Computed values

cubic Al3 Ga1 P4 in P-43m, W incorporated on the Ga sublattice (W<sub>Ga</sub>), an ordered alloy
functional: DD-RSH-CAM
zero-phonon line for hole capture in charge state 0: 1.61 eV
relaxation energy for hole capture in charge state 0: 0.19 eV
average vibrational quantum for hole capture by a center of charge 0: 43 meV
lower bound on the HR factor for hole capture at charge 0: 4.4
classical hole capture barrier (q = 0): 2.73 eV
emission peak energy for radiative hole capture in charge state 0: 1.43 eV

tetragonal Al1 Ga1 Sb2 in P-4m2, interstitial Mo atom (Mo<sub>i</sub>), an ordered alloy
functional: r2SCAN+rVV10 with HSE06 band edges
remark: a lower state may be missing
zero-phonon line energy E<sub>ZPL</sub> for capture of an electron by the defect with charge +1: 0.61 eV
reorganisation energy λ for electron capture by a centre of charge +1: 0.09 eV
luminescence band width at room temperature for capture of an electron by the defect with charge +1: 0.16 eV

HfZrO4 in P-1, K on Hf's site, an ordered alloy
functional: r2SCAN with HSE06 band edges + a polaron self-interaction correction
remark: a charge may not be stable
zero-phonon line energy E<sub>ZPL</sub> for capture of an electron by the defect with charge -2: 3.63 eV
reorganisation energy λ for electron capture by a centre of charge -2: 1.38 eV
average vibrational quantum for electron capture by a centre of charge -2: 63 meV
lower limit of the Huang-Rhys parameter for electron capture at q = -2: 22.1
classical CC-diagram barrier to nonradiative electron trapping by a defect of charge -2: 0.91 eV
luminescence band width at room temperature for capture of an electron by the defect with charge -2: 0.76 eV

cubic Cd1 Mg3 Te4 in P-43m, Mo incorporated on the Mg sublattice (Mo<sub>Mg</sub>), an ordered alloy
functional: r2SCAN+rVV10 with HSE06 band edges
zero-phonon line for hole capture in charge state 0: 1.99 eV
relaxation energy for hole capture in charge state 0: 0.19 eV
average vibrational quantum for hole capture by a center of charge 0: 24 meV
lower bound on the HR factor for hole capture at charge 0: 8.2
classical hole capture barrier (q = 0): 4.15 eV
photoluminescence linewidth at room temperature for recombination of a valence-band hole with the defect in charge state 0: 0.24 eV

YAG (Y<sub>3</sub>Al<sub>5</sub>O<sub>12</sub>) in Ia-3d, Ir incorporated on the Al sublattice (Ir<sub>Al</sub>), on the 16a site with 6 O neighbours at a mean 1.92 Å
functional: r2SCAN with HSE06 band edges
zero-phonon line energy E<sub>ZPL</sub> for capture of an electron by the defect with charge +1: 3.55 eV
reorganisation energy λ for electron capture by a centre of charge +1: 0.90 eV
average vibrational quantum for electron capture by a centre of charge +1: 81 meV
lower limit of the Huang-Rhys parameter for electron capture at q = +1: 11.0
classical CC-diagram barrier to nonradiative electron trapping by a defect of charge +1: 1.96 eV
luminescence band width at room temperature for capture of an electron by the defect with charge +1: 0.66 eV

cubic Al3 As4 In1 in P-43m, interstitial Ru atom (Ru<sub>i</sub>), an ordered alloy
functional: r2SCAN with HSE06 band edges
remark: a lower state may be missing
zero-phonon line energy E<sub>ZPL</sub> for capture of an electron by the defect with charge +1: 1.26 eV
reorganisation energy λ for electron capture by a centre of charge +1: 0.20 eV
average vibrational quantum for electron capture by a centre of charge +1: 28 meV
lower limit of the Huang-Rhys parameter for electron capture at q = +1: 7.4
classical CC-diagram barrier to nonradiative electron trapping by a defect of charge +1: 1.36 eV
luminescence band width at room temperature for capture of an electron by the defect with charge +1: 0.25 eV

rutile GeO<sub>2</sub> in P4<sub>2</sub>/mnm, Ni incorporated on the Ge sublattice (Ni<sub>Ge</sub>)
functional: r2SCAN with HSE06 band edges
remark: this method missed its lab check on levels
zero-phonon line for hole capture in charge state -1: 1.90 eV
relaxation energy for hole capture in charge state -1: 0.72 eV
average vibrational quantum for hole capture by a center of charge -1: 82 meV
lower bound on the HR factor for hole capture at charge -1: 8.7
classical hole capture barrier (q = -1): 0.48 eV
photoluminescence linewidth at room temperature for recombination of a valence-band hole with the defect in charge state -1: 0.60 eV

α-AlF<sub>3</sub> in R-3c, Pb incorporated on the Al sublattice (Pb<sub>Al</sub>)
functional: HSE06
remark: this method missed its lab check on levels
zero-phonon line energy E<sub>ZPL</sub> for capture of an electron by the defect with charge 0: 5.49 eV
reorganisation energy λ for electron capture by a centre of charge 0: 1.76 eV
average vibrational quantum for electron capture by a centre of charge 0: 75 meV
classical CC-diagram barrier to nonradiative electron trapping by a defect of charge 0: 1.97 eV
vertical emission energy for radiative electron capture by the 0 state: 3.73 eV
luminescence band width at room temperature for capture of an electron by the defect with charge 0: 0.91 eV

cubic Sc<sub>2</sub>O<sub>3</sub> in Ia-3, Ru incorporated on the Sc sublattice (Ru<sub>Sc</sub>), on the 8a site with 6 O neighbours at a mean 2.12 Å
functional: DD-RSH-CAM
zero-phonon line energy E<sub>ZPL</sub> for capture of an electron by the defect with charge +1: 3.77 eV
reorganisation energy λ for electron capture by a centre of charge +1: 1.12 eV
average vibrational quantum for electron capture by a centre of charge +1: 80 meV
lower limit of the Huang-Rhys parameter for electron capture at q = +1: 13.9
classical CC-diagram barrier to nonradiative electron trapping by a defect of charge +1: 1.57 eV
vertical emission energy for radiative electron capture by the +1 state: 2.65 eV

trigonal LiNbO<sub>3</sub>, Cd incorporated on the Nb sublattice (Cd<sub>Nb</sub>)
functional: DD-RSH-CAM
remark: a charge may not be stable
zero-phonon line energy E<sub>ZPL</sub> for capture of an electron by the defect with charge -2: 3.71 eV
reorganisation energy λ for electron capture by a centre of charge -2: 1.81 eV
average vibrational quantum for electron capture by a centre of charge -2: 56 meV
lower limit of the Huang-Rhys parameter for electron capture at q = -2: 32.2
classical CC-diagram barrier to nonradiative electron trapping by a defect of charge -2: 0.50 eV
vertical emission energy for radiative electron capture by the -2 state: 1.90 eV

monoclinic Al7 B1 N8 in Cm, Ca incorporated on the B sublattice (Ca<sub>B</sub>), an ordered alloy
functional: r2SCAN with HSE06 band edges + a polaron self-interaction correction
remark: this method missed its lab check on levels
zero-phonon line energy E<sub>ZPL</sub> for capture of an electron by the defect with charge 0: 4.13 eV
reorganisation energy λ for electron capture by a centre of charge 0: 0.72 eV
average vibrational quantum for electron capture by a centre of charge 0: 82 meV
lower limit of the Huang-Rhys parameter for electron capture at q = 0: 8.8
classical CC-diagram barrier to nonradiative electron trapping by a defect of charge 0: 4.06 eV
luminescence band width at room temperature for capture of an electron by the defect with charge 0: 0.60 eV

monoclinic Al7 Ga1 N8 in Cm, Sc incorporated on the Ga sublattice (Sc<sub>Ga</sub>), an ordered alloy
functional: DD-RSH-CAM
zero-phonon line energy E<sub>ZPL</sub> for capture of an electron by the defect with charge +1: 5.66 eV
reorganisation energy λ for electron capture by a centre of charge +1: 0.83 eV
average vibrational quantum for electron capture by a centre of charge +1: 74 meV
lower limit of the Huang-Rhys parameter for electron capture at q = +1: 11.2
classical CC-diagram barrier to nonradiative electron trapping by a defect of charge +1: 7.03 eV
vertical emission energy for radiative electron capture by the +1 state: 4.83 eV